DFT results

Calculations on Tl3LaNd2Te6 (space group C2/m) with r2SCAN+rVV10 yield a hole effective mass perpendicular to the ab plane of 0.21 m_e, a hole effective mass along a of 0.27 m_e and a b-axis hole effective mass of 0.27 m_e.

Calculations on LuYO2(O2) (space group Cm) with r2SCAN meta-GGA yield a hole effective mass perpendicular to the bc plane of 1.2 m_e, a b-axis hole effective mass of 2.5 m_e and a c-axis hole effective mass of 9.4 m_e.

Calculations on Rb2NaNi2F7 (space group I4/mmm) with r2SCAN+U yield a hole effective mass m_h* in the (001) plane of 40 m_e.

Calculations on K2RaIrO4 (space group I-4m2) with r2SCAN meta-GGA yield a hole effective mass m_h* in the (001) plane of 5.5 m_e and a c-axis hole effective mass of 30 m_e.

Calculations on bismuth phosphate (BiPO4) (space group Pmn21, no. 31) with r2SCAN meta-GGA yield a b-axis hole effective mass of 0.64 m_e, a hole effective mass along a of 0.83 m_e and a c-axis hole effective mass of 1.1 m_e.

Calculations on HoPtF7 (space group P21/c, no. 14) with r2SCAN meta-GGA yield a hole effective mass at 12 degrees from the direction perpendicular to the bc plane of 4.8 m_e, a b-axis hole effective mass of 9.3 m_e and a m_h at 12° to [001] of 12 m_e.

With r2SCAN+rVV10, we obtain for AgPb2US5 (space group Cmc21, no. 36) a hole effective mass along a of 1.3 m_e, a c-axis hole effective mass of 1.4 m_e and a b-axis hole effective mass of 13 m_e.

Calculations on Ca2TaWO6 (space group P21/c, no. 14) with r2SCAN+U yield a hole effective mass m_h* at 6° from [100] of 4.0 m_e, a hole eff. mass (6° from ab-plane normal) of 11 m_e and a b-axis hole effective mass of 32 m_e.